| compound | case | method | remark | result |
|---|---|---|---|---|
| clean (110) surface of NiAl | surface Al atom (bonded to 6 Ni and 4 Al, and to Co of the adsorbate; level with the adsorbate-free surface's top heavy atom) beside intact adsorbed Co(CO)3(NO), at a coverage of 1.08/nm² | RPBE ΔSCF on r2SCAN+rVV10 geometries | its lab check passed, but had no case like this | ΔE_B(Al 2p3/2) relative to the substrate line -0.02 eV |
| bare α-Al2O3(0001) | surface Al atom (bonded to 3 O, and to Cl of the adsorbate; 0.5 Å above the adsorbate-free surface's top heavy atom) beside reacted SiMeCl3 (split into CH3Cl2Si (on Al and O) and Cl (on Al)), coverage 0.73 per nm² | HSE06 ΔSCF on r2SCAN+rVV10 geometries | its lab check passed, but had no case like this; other products may be lower | ΔE_B(Al 2p3/2) relative to the substrate line -0.76 eV |
| α-cristobalite SiO₂(101) with 4.9 Q³ silanols/nm² | Al atom (in C4H9AlO; bonded to O and C, and to 2 O of the surface) of the adsorbed product of the step O-AlMe(OiPr)* + H → O-AlMe(OCMe2)* + H2 (earlier: AlMe2(OiPr) monomer binds at O-H and loses Me as CH4), at a coverage of 0.61/nm² | r2SCAN ΔSCF on r2SCAN+rVV10 geometries | not checked against measurements; the product may have lower forms | Al 2p3/2 XPS chemical shift with respect to Al bound to O and 2 C in gas-phase dimethylaluminium isopropoxide 0.09 eV; initial-state part of the Al 2p3/2 shift (relative to Al bonded to O and 2 C in gaseous AlMe2(OiPr)) 0.68 eV; final-state (screening) part of the Al 2p3/2 shift (relative to Al bonded to O and 2 C in gaseous AlMe2(OiPr)) -0.59 eV |
| clean (101̄0) surface of AlN | surface Al atom (bonded to 3 N, and to O of the adsorbate; level with the adsorbate-free surface's top heavy atom) beside intact adsorbed acetic acid, at a coverage of 1.08/nm² | r2SCAN ΔSCF on r2SCAN+rVV10 geometries | its lab check passed, but had no case like this; at best metastable, as a reacted form is lower | ΔE_B(Al 2p3/2) relative to the substrate line 0.54 eV; Al 2p3/2 initial-state shift vs. the substrate line 0.23 eV; final-state (screening) contribution to the Al 2p3/2 binding energy shift from the substrate line 0.31 eV |